Crystal	Space group	Method	ΔHf [eV atom⁻¹]
KLaFeO4	P4/nmm	r2SCAN+U	-2.37
ThAg2P2	P-3m1	DFT-r2SCAN	-0.77